Task: estimate the PBEsol + dilute-defect thermodynamics result for Rh2Si [Pnma] (0.2 at.% excess Rh) (remark: the same calculation in r2SCAN missed its lab check on diffusion in compounds).
Answer: apparent activation energy for diffusion parallel to c by the Rh vacancy mechanism at 300 °C, formation and migration energies combined 3.74 eV, Q_eff ∥ c (300 °C, Si antisite-vacancy pair, formation + migration) 7.25 eV, c-axis effective activation energy for diffusion mediated by Rh interstitials at 300 °C, E_f + Em 4.39 eV and c-axis effective activation energy for diffusion mediated by Si interstitials at 300 °C, E_f + Em 6.05 eV

Task: estimate the RPBE + dilute-defect thermodynamics result for RhSi [P2₁3, #198] (0.2 atomic percent excess rhodium) (remark: the same calculation in r2SCAN missed its lab check on diffusion in compounds).
Answer: Q_eff (E_f + Em) for diffusion via Rh vacancies at 300 °C 4.57 eV, Q_eff (E_f + Em) for diffusion via Si vacancies at 300 °C 0.70 eV, apparent diffusion activation energy at 300 °C, Rh antisite–vacancy complex mechanism, formation plus migration 0.62 eV, total effective activation energy Q for diffusion by Rh_i at 300 °C, sum of interstitial formation and migration terms 3.81 eV and total effective activation energy Q for diffusion by Si_i at 300 °C, sum of interstitial formation and migration terms 6.12 eV